1. RbK5As2 (space group P3m1), (11-20) surface, 5.8 Å film: PET-OMAD-S (machine-learned potential) surface energy 0.16 J/m2
2. (110)-oriented SrLa2 surface (space group I4/mmm, No. 139), film thickness 5.3 Å: AM05 surface energy 0.78 J/m2
3. (100)-oriented BaCoTe2O8 surface (space group C2/m, No. 12), film thickness 8.5 Å: PBEsol+SOC (remark: doubtful: it includes the strain energy of another functional's geometry) surface energy 0.16 J/m2
4. (100)-oriented Fr2TaOCl5 surface (space group I4mm, No. 107), film thickness 14.2 Å: hybrid DFT (HSE06) surface energy 0.07 J/m2
5. (10-10)-oriented CsNiI3 surface (space group P63/mmc, No. 194), film thickness 6.8 Å: DFT-PBEsol (remark: not the ground state) surface energy 0.09 J/m2
6. (100)-oriented silver metagermanate surface (space group Cmc21, No. 36), film thickness 9.7 Å: hybrid DFT (HSE06) surface energy 0.29 J/m2
7. (110)-oriented Ca2PtAs2 surface (space group C2/m, No. 12), film thickness 7.9 Å: hybrid DFT (HSE06) (remark: doubtful: it includes the strain energy of another functional's geometry) surface energy 0.98 J/m2
8. (10-11)-oriented Mn3Ge surface (space group P63/mmc, No. 194), film thickness 6.0 Å: DFT (r2SCAN) (remark: doubtful) surface energy 1.41 J/m2
9. (0001)-oriented Ta5Mo2 surface (space group R-3m, No. 166), film thickness 6.5 Å: DFT (r2SCAN) surface energy 3.58 J/m2
10. (001)-oriented SrMg2Pt surface (space group Cmcm, No. 63), film thickness 16.2 Å: DFT (r2SCAN) surface energy 0.76 J/m2
11. Zr6AlN (space group R-3), (11-20) surface, 12.6 Å film: DFT (r2SCAN) surface energy 1.89 J/m2
12. (010)-oriented Mg2Cd2ZnS5 surface (space group Cm, No. 8), film thickness 8.0 Å: vdW-DF3-opt2 (remark: doubtful: it includes the strain energy of another functional's geometry) surface energy 0.60 J/m2
13. LaNiAl4Ge2 (space group R-3m), (10-10) surface, 4.7 Å film: DFT-PBEsol surface energy 1.35 J/m2
14. (11-20)-oriented TiZnGa surface (space group P63/mmc, No. 194), film thickness 6.3 Å: PET-MAD-S 1.6 (machine-learned potential) surface energy 1.56 J/m2
15. (101)-oriented cadmium(II) oxide surface (space group I4/mcm, No. 140), film thickness 8.0 Å: r²SCAN+rVV10 (remark: doubtful: it includes the strain energy of another functional's geometry) surface energy 0.93 J/m2; vs lab value: CdO (Fm-3m): mean surface energy 0.5 J/m² (rough surface enthalpy from heat of dissolution of powder, heat of solution calorimetry)
16. (010)-oriented CsRbTlSb surface (space group Imm2, No. 44), film thickness 9.3 Å: DFT (r2SCAN) surface energy 0.25 J/m2
17. (100)-oriented Cs4PtO4 surface (space group I4/m, No. 87), film thickness 8.5 Å: TM (remark: doubtful: it includes the strain energy of another functional's geometry) surface energy 0.44 J/m2
18. (110)-oriented AgInSn3 surface (space group C2/m, No. 12), film thickness 12.7 Å: DFT-PBEsol surface energy 0.56 J/m2
19. BaPt4In6 (space group I-42m), (001) surface, 10.0 Å film: DFT (r2SCAN) surface energy 1.04 J/m2
20. U2PN2 (space group P-3m1), (10-11) surface, 8.7 Å film: DFT (LDA) (remark: doubtful) surface energy 2.31 J/m2
21. (100)-oriented ZrCoSi3 surface (space group Cmmm, No. 65), film thickness 7.6 Å: SevenNet-0 (machine-learned potential) surface energy 1.46 J/m2
22. Ir3PtGa4 (space group P4/mmm), (110) surface, 10.3 Å film: hybrid DFT (HSE06) (remark: doubtful: it includes the strain energy of another functional's geometry) surface energy 1.64 J/m2
23. Mg2CdZnSe4 (space group Cm), (010) surface, 10.4 Å film: DFT (r2SCAN) surface energy 0.41 J/m2
24. (100)-oriented Ag2CdSiS4 surface (space group I-42m, No. 121), film thickness 11.0 Å: DFT (LDA) (remark: doubtful: it includes the strain energy of another functional's geometry) surface energy 0.80 J/m2